DFT results

the reaction of adsorbed HI with adsorbed O to give adsorbed OH and adsorbed I on Si-terminated IrSi(011) (lattice constants b < a < c) was studied in harmonic transition-state theory on RPBE//rev-vdW-DF2, where its log10 k_fwd (s⁻¹ per site, unit coverages) at 200 °C equals 11.4, its log10 k_fwd (s⁻¹ per site, unit coverages) at 300 °C equals 11.7, its log10 k_fwd (s⁻¹ per site, unit coverages) at 400 °C equals 11.8 and its log10 of the backward rate constant in site⁻¹ s⁻¹ at 300 °C and unit coverages equals -10.4.